According to harmonic transition-state theory on optB88-vdW//rev-vdW-DF2, breakdown of HfH(NH2)F already adsorbed on Hf/N-terminated HfN(100) into HfHF* and NH2* (remark: the same calculation in rev-vdW-DF2 missed its lab check on barriers) has a log10(k_f/s⁻¹) at 200 °C of 0.7, a log10(k_f/s⁻¹) at 300 °C of 2.8, a log10(k_f/s⁻¹) at 400 °C of 4.4 and a log10(k_rev/s⁻¹) at 300 °C, per site at unit coverages of 9.5.